Simulation summary

Formula & Symmetry & System & Theory & Remark & Substitution energy [eV] \\
\hline
Cu2HgSiS2Te2 & C2 & Pb substituting for Cu, 1 in 8 & vdW-DF & doubtful: it includes the strain energy of another functional's geometry & 0.3 \\